DFT results

crystal; space group; functional; formation energy [eV atom⁻¹]
CsNiO2; I-42d; r2SCAN+U; -1.16
Zr2AlN MAX phase; -; DFT (r2SCAN); -1.20
Si(NH3)H3I; R3m; r2SCAN+D4; -0.29
LiPbF3; Cmcm; DFT (r2SCAN); -2.73
K2Pt4Si; I-4m2; DFT (r2SCAN); -0.31
CsPbClF2; P4/mbm; r2SCAN+rVV10; -2.39
CuHg3Te4; P-43m; DFT (r2SCAN); -0.15
LuMg3N3; R-3; DFT (r2SCAN); -1.06